Simulation summary

Formula  Space group  System  Method  Remark  Result
hexagonal molybdenum phosphide  P$\bar{6}$m2  free-standing (10$\bar{1}$0) slab, 0.84 nm thick,, 6 atomic planes, different top and bottom terminations (top: P), ordered array of 9.7 F adatoms per nm² on the upper surface  DFT (r2SCAN)  not checked against measurements  adsorption energy per F atom (against ½ F2, negative if bound, without zero-point energy) -3.36 eV
InGaZnO$_4$ (amorphous, quench rate = 270 K/ps)  -  nearest metal to an H on metal at an O vacancy holding one H (charge +1)  HSE06 on r²SCAN geometries  such values missed their lab check; a learned potential made the glass; some sites include a lasting rearrangement of the glass  size of the quadrupole coupling C_Q of ⁷¹Ga (highest of 14 sites where that is Ga) 30.0 MHz; scatter (1σ) of the size of the quadrupole coupling C_Q of ⁷¹Ga (over 14 sites where that is Ga) 7.9 MHz; size of the quadrupole coupling C_Q of ⁷¹Ga (mean over the 9 sites where it's bonded to 3 O and 1 H) 18.5 MHz; size of the quadrupole coupling C_Q of ⁷¹Ga (mean over the 4 sites where it's bonded to 4 O and 1 H) 14.5 MHz
methylated amorphous SiO$_2$ with 2.8 × 10¹⁴ Si-CH$_3$/cm² and 1.4 × 10¹⁴ OH/cm² (SiOCH model)  -  reaction C4H12NSi* + H2O → C4H13NOSi + H* at a full inhibitor layer of bis(dimethylamino)dimethylsilane (bound by SiMe2(NMe2)2 + H* → SiC4H12N* + C2H7N; 0.7 per nm²), 1.45 nm² slab cell, gas phase at 10 Pa  transition-state theory on r²SCAN+rVV10  this method missed its lab check on layers' densities and losses; one patch of a glass that a learned potential made; the slab may have a lower form  Arrhenius activation energy of the reaction from the adsorbed state (250 °C) 1.56 eV; log10 of the prefactor of the reaction from the adsorbed state in s⁻¹ (250 °C) 9.8; log10 of the rate constant of the reaction from the adsorbed state in s⁻¹ (250 °C) -5.2; log10 of the reverse rate constant in s⁻¹ (250 °C) -3.0; Arrhenius activation energy of desorption of the gaseous product (250 °C) 0.74 eV; log10 of the prefactor of desorption of the gaseous product in s⁻¹ (250 °C) 18.2
[Cu(C$_5$H$_7$NO$_4$)(H$_2$O)]- in aqueous media  -  distorted T-shaped, singlet, ligand bound by 1 amine N and 1 carboxyl O; ligand, in any protonation state: L-glutamate  ωB97M-V/SMD//B3LYP-D4 with no outer waters  -  HOMO energy -8.333 eV; LUMO energy (may be a diffuse state) 0.737 eV; continuum solvation energy -322.5 kJ/mol; dipole moment (about the center of mass) 9.39 D
hydrogenation of the surface acac ligand to Hacac* by CH$_3$OH*, leaving CH$_3$O*, on Ir(211)  -  Hacac: acetylacetone (enol), acac: acetylacetonate  harmonic transition-state theory on rev-vdW-DF2  this method missed its lab check on barriers  log10 of the forward rate constant in s⁻¹ (200 °C, per site at unit coverages) 7.1; log10 of the forward rate constant in s⁻¹ (300 °C, per site at unit coverages) 8.0; log10 of the forward rate constant in s⁻¹ (400 °C, per site at unit coverages) 8.6; log10 of the backward rate constant in s⁻¹ (300 °C, per site at unit coverages) 7.5
gas-phase ion-pair formation e⁻ + Co(MeCp)(CO)2 → Co(MeCp)(CO)⁻ + CO⁺ + e⁻  -  -  ωB97M-V//ωB97X-D3(BJ)  not checked against measurements; the double hybrid and the other functionals disagree; spin-contaminated  thermochemical threshold energy at 0 K 14.58 eV
clean (110) facet of Mo  -  reaction AlEt3 → AlEt2* + Et* (AlEt3 = triethylaluminium) at a full inhibitor layer of butanethiol (bound by BuSH → C4H9S* + ½ H2; 5.9 per nm²), 1.54 nm² surface unit cell  rev-vdW-DF2//r²SCAN+rVV10  not checked against measurements; the inhibitors move aside, over an unknown barrier  reaction energy (from the separated reactants to the adsorbed products) 2.14 eV
F on O's site in amorphous In-Zn oxide (In:Zn = 2:1)  -  at an O site originally bonded to In at 2.10 Å, In at 2.18 Å, In at 2.26 Å, In at 2.26 Å  hybrid DFT (HSE06)  a learned potential made the glass; not checked against measurements; one site in one model  reaction energy of filling the O vacancy (negative if favourable) (from ½F2, charge 0 when empty and +1 when filled, Fermi level at the conduction band minimum) -4.86 eV; reaction energy of filling the O vacancy (negative if favourable) (from ½F2, charge +2 when empty and +1 when filled, Fermi level at the conduction band minimum) -4.08 eV
aqueous cleavage of the Si-O bond of Si(OH)2-O in the ring Si(OH)2O(Si(OH)2O) (a cluster model of strained SiO2) by water  -  associative reaction in pure water with 3 more waters included explicitly  r²SCAN-D4/SMD//B3LYP-D4  this method missed its lab check; in ωB97M-V/SMD it lies below a neighboring minimum, so is no barrier from that side  Gibbs energy of the second transition state relative to the separated reactants (H transfer, 25 °C) -3.2 kJ/mol; Gibbs energy of the third transition state relative to the separated reactants (Si-O breaks and H transfer, 25 °C) -0.4 kJ/mol
aqueous cleavage of the Si-Si bond of SiH2(OH)-SiH2BH3⁻ (a cluster model of boron-doped silicon) by OH⁻  -  associative pathway, 3 additional explicit waters, etchant concentration 1 mol/L  LC-ωPBE-D3(BJ)/SMD//B3LYP-D4  this method missed its lab check; the change with temperature is unreliable; continuum solvation is poor at so high a charge; B3LYP-D4 and ωB97M-V disagree, so the saddle may be misplaced  log10 of the Eyring rate per bond in s⁻¹ (80 °C, 1 mol/L of etchant) -4.6
hydroxyl-terminated α-Al$_2$O$_3$(0001) (15.3 μ-OH/nm²)  -  band of the O-H stretch of OH bonded to two Al (the higher in wavenumber of 2 such; 3 modes per cell) at the reacting site before the step O-H* + SiCl4 → O-SiCl3* + HCl, 1.4 nm² supercell  DFT (PBEsol)  -  mean length of the stretching bonds 0.968 Å
reaction RhCp(CO)* → Rh(CO)* + (Cp)* on Rh(211)  -  -  rev-vdW-DF2  this method puts whole depositions too far uphill  reaction energy (each species adsorbed separately) 0.00 eV
SiH$_2$Cl* dissociation to SiH$_2$* + Cl* over Si-terminated HfSi(210) (lattice constants b < c < a)  -  -  optB88-vdW//rev-vdW-DF2  the same calculation in rev-vdW-DF2 missed its lab check  activation barrier from the adsorbed reactant 0.02 eV
the aqueous cleavage of the Si-N bond of Si(NH2)F2-N(SiH3)2 (a cluster model of silicon nitride) by water (helped by H3PO4)  -  3 further explicit waters, etchant at 1 mol/L, an alternative to the lowest path found, associative path  ωB97M-V/SMD//B3LYP-D4  this method missed its lab check; ωB97M-V's Si-N barriers are far below those from measured etch rates  Gibbs energy barrier at 25 °C (largest rise from the reactants or any minimum reached first) 64.9 kJ/mol
gas-phase dissociation CF3COMe → CF3 + CH3CO  -  parent molecule: 1,1,1-trifluoroacetone  r²SCAN-D4//ωB97X-D3(BJ)  not checked against measurements  bond dissociation energy at 0 K 3.32 eV
H–Pb pair (neutral atoms, isolated)  -  lowest state found, classical two-body scattering using the repulsive portion of V(R), COM collision energy  scalar-relativistic CCSD(T)  not checked against measurements  momentum-transfer cross section (at 100 eV) 1.29 Å²; momentum-transfer cross section (at 300 eV) 0.634 Å²; momentum-transfer cross section (at 1000 eV) 0.246 Å²; momentum-transfer cross section (at 3000 eV) 0.0896 Å²
polar orthorhombic (Pca21) HfO2 with Ca on 3.12% of the cation sites and Nb on 6.25% of the cation sites  -  stress-free, one quasi-random Hf29Nb2CaO64 cell  hybrid DFT (HSE06)  not checked against measurements  lattice constant a 5.249 Å; lattice constant b 5.032 Å; lattice constant c 5.063 Å
tetragonal hafnium oxide  -  silver in an interstitial position ($\mathrm{Ag_{i}}$)  DFT (r2SCAN)  this charge state isn't settled  distance from the Ag atom to its nearest neighbour, O (charge +4) 1.96 Å; distance from the Ag atom to its nearest neighbour, O (charge +3) 1.99 Å; distance from the Ag atom to its nearest neighbour, O (charge +1) 2.27 Å; distance from the Ag atom to its nearest neighbour, O (charge -1) 2.25 Å; distance from the Ag atom to its nearest neighbour, O (charge -3) 2.21 Å
gaseous GeMe(NH2)3  -  name: triamino(methyl)germane  ωB97M-V//ωB97X-D3(BJ)  -  change in the cation's energy on relaxing from the neutral's geometry -0.69 eV
aqueous cleavage of the Sb-O bond of Sb(OH)2-OSb(OH)2 (a cluster model of the native oxide of a III-V compound of Sb) by HF with H3O⁺  -  3 additional explicit water molecules, 1 M preassociated etchant, associative pathway  PBE0-D3(BJ)/SMD//B3LYP-D4  this method missed its lab check; rough, as its top isn't a saddle  Gibbs energy barrier at 25 °C (largest rise from the reactants or any minimum reached first) 18.5 kJ/mol; log10 of the Eyring rate per bond in s⁻¹ (25 °C, 1 mol/L of preassociated etchant) 9.6
the reaction CH2CCH2* + O* → CH2CCH* + OH* on Ru(10-11)  -  -  harmonic transition-state theory on r²SCAN+rVV10//rev-vdW-DF2  the same calculation in rev-vdW-DF2 missed its lab check on barriers  log10 of the forward rate constant in s⁻¹ (200 °C, per site at unit coverages) 0.5; log10 of the forward rate constant in s⁻¹ (300 °C, per site at unit coverages) 2.7; log10 of the forward rate constant in s⁻¹ (400 °C, per site at unit coverages) 4.3; log10 of the backward rate constant in s⁻¹ (300 °C, per site at unit coverages) 2.8
the gas-phase ion-pair formation e⁻ + GaH3(OMe2) → GaH2(OMe2)⁺ + H⁻ + e⁻  -  -  r²SCAN-D4//ωB97X-D3(BJ)  not checked against measurements  thermochemical threshold energy at 0 K 8.34 eV
Cl–Ca pair (neutral atoms, isolated)  -  zero of energy at infinitely separated atoms, lowest electronic state obtained  scalar-relativistic Hartree-Fock  not checked against measurements  interaction energy (0.45 Å apart) 1055.2 eV; interaction energy (0.5 Å apart) 798.7 eV; interaction energy (0.6 Å apart) 490.2 eV; interaction energy (0.7 Å apart) 321.6 eV; interaction energy (0.8 Å apart) 212.1 eV; interaction energy (0.9 Å apart) 136.5 eV
polar orthorhombic (Pca21) ZrO$_2$ with Y on 9.38% of the cation sites and V on 9.38% of the cation sites  -  stress-free, Zr$_{26}$Y$_3$V$_3$O$_{64}$ SQS supercell, one configuration  DFT (PBEsol)  the polar phase is strongly distorted; the cell is held, and may deform if free  mean static permittivity (at fixed strain) 39.0; static permittivity along the long axis a (at fixed strain) 32.1; static permittivity along b (at fixed strain) 38.2; static permittivity along the polar axis c (at fixed strain) 46.8
amorphous InGaZnO_x (In/Ga/Zn molar ratio 1/3/6)  -  Ga atom (with a share of the trapped electrons; neighbours O at 1.89, 1.92 and 1.97 Å; nearest metal Ga at 2.41 Å; 1.69 Å from the defect) at an O vacancy holding one H (charge -1; as H on metal; the missing O was bonded to 1 In, 2 Ga and 1 Zn; nearest metals Ga at 1.7 Å, Ga at 1.7 Å, Zn at 1.9 Å, In at 2.6 Å and Ga at 3.2 Å)  DFT (r2SCAN)  not checked against measurements; a learned potential made the glass; metals trap two of the electrons, and in HSE06 such forms are almost never as stable as charge +1; without the cell's charged background, about 0.2 eV higher per unit of positive charge; with the core hole its sign may differ  initial-state Ga 1s binding-energy shift (relative to its element's mean in the defect-free film) 0.25 eV; initial-state Ga 1s binding-energy shift (relative to the same atom without the defect) -0.18 eV
step Al(Me-amd)(C$_2$H$_5$)_ad → Al(Me-amd)_ad + C$_2$H$_5$_ad on the Al/Sc-terminated Al$_3$Sc(111) slab  -  Me-amd: N,N'-dimethylacetamidinate  optB88-vdW//rev-vdW-DF2  the same calculation in rev-vdW-DF2 missed its lab check  activation barrier from the adsorbed reactant 1.18 eV
free-standing (112) slab of tetragonal (P42/nmc) ZrO$_2$ with 8 cation layers  -  planes indexed in a 3.6 Å × 3.6 Å × 5.2 Å cell, peroxide-type O adatom coverage of 1 per 37 Å² cell on each face  r²SCAN+rVV10  not checked against measurements  mean cation Bader charge in cation layer 1 (counted from the surface, mean of both faces) 2.62 e; mean cation Bader charge in cation layer 2 (counted from the surface, mean of both faces) 2.66 e; mean cation Bader charge in cation layer 3 (counted from the surface, mean of both faces) 2.70 e; mean cation Bader charge in cation layer 4 (counted from the surface, mean of both faces) 2.68 e
V_O defect in amorphous In-Ga-Zn oxide, In/Ga/Zn = 3/2/1  -  -  DD-PBE0  a learned potential made the glass; not checked against measurements  standard deviation over sites of the lowest single-hop barrier (charge +2, the vacancy moves) 0.38 eV
amorphous In-Ga oxide (In:Ga = 1:1)  -  H atom (neighbours In at 1.78 Å (which has 4 O); nearest O at 2.69 and 2.78 Å) at an O vacancy holding two H (charge 0; as two H on metals; the missing O was bonded to 2 In and 1 Ga; nearest metals Ga at 1.9 Å, In at 2.1 Å, In at 2.2 Å, Ga at 3.6 Å and In at 3.7 Å)  LAK on r²SCAN geometries  such values missed their lab check, which had only other elements; a learned potential made the glass  quadrupole coupling C_Q of ²H 0.052 MHz; field-gradient asymmetry η 0.04
SiBr(ads) + H(ads) → HBr(ads) + Si(ads) on Si-terminated tetragonal WSi$_2$(112)  -  -  optB88-vdW//rev-vdW-DF2  the same calculation in rev-vdW-DF2 missed its lab check  activation barrier from the separately adsorbed reactants 1.50 eV
wurtzite-structure Al$_{0.67}$Sc$_{0.33}$N with 8.33% of its cation sites occupied by Y  -  (0001) film, -3% biaxial strain, one Al$_{28}$Sc$_{16}$Y$_4$N$_{48}$ SQS, lowest-barrier unconstrained switching path found, 48 f.u.  HSE06 on r²SCAN+rVV10 geometries  not checked against measurements  switching barrier 63.7 meV per formula unit
NH on CsCl-type RuSi(110) with mixed Ru/Si termination  -  0.97 nm² surface supercell  r²SCAN+rVV10//rev-vdW-DF2  not checked against measurements; lies above a mixture of thinner and denser layers in rev-vdW-DF2  mean formation energy per adsorbate (6.2 per nm², against NH3(g) and H2(g)) -0.06 eV; mean formation energy per adsorbate (8.2 per nm², against NH3(g) and H2(g)) -0.06 eV